{"formula": "Sc3TeS2", "sg": "P-3m1, no. 164", "case": "at 2 GPa", "xc": "r2SCAN+D3(BJ)", "cell length a [Å]": 3.722, "unit-cell parameter c [Å]": 21.59, "mass density [g cm⁻³]": 4.187, "average nearest-neighbor distance [Å]": 2.653, "distance from tellurium to the closest atom in its first coordination shell [Å]": 2.854, "maximum distance from Te to its first-shell neighbors [Å]": 2.917}